At the GGA-PBE level, Li4Mg2PbSn [R-3m] shows an electronic density of states near the Fermi level (within about 0.4 eV) of 0.227 states/eV per atom.
At the PET-OMAD-S (machine-learned potential) level, Sn4S2Te5Se [Pm] (remark: doubtful: it includes the strain energy of another functional's geometry) shows a formation energy per atom of -0.19 eV atom⁻¹.
According to GGA-PBEsol, Li substituting for Ag (site 1 of 4) in AgAl [P3m1] (1 in 16) has a lattice parameter a of 2.869 Å, a length of lattice vector c of 18.28 Å, a ⟨dNN⟩ (dopant site, 12-fold coordination) of 2.864 Å and a lattice volume change on a per-atom basis of -0.419 %.
At the r²SCAN level, TaCo2Al(1 1 0) surface [P4/mmm] (t_film = 7.9 Å) shows a vacuum work function of 4.60 eV.
According to DFT-LDA, the (100) surface of Ga2AlSb3 [Imm2] (4.4 Å film) has an E_vac − E_VBM of 5.02 eV.
At the HSE level, trigonal tellurium(10-11) surface (t_film = 11.6 Å) shows a vacuum work function of 5.35 eV. In experiments on Te (P3121), the work function is 4.7 eV (contact potential).
At the GGA-PBEsol level, the (11-20) surface of Ta2Nb2C3 [R3m] (7.8 Å film) shows a nearest-neighbor distance averaged over all atoms of 2.100 Å, a film thickness t from the outermost nuclear positions of 6.212 Å and a shortest interatomic contact of 2.010 Å.
According to HSE06@PBE, t-hafnia(1 0 0) surface (t_film = 8.9 Å) has an E_vac − E_VBM of 6.25 eV.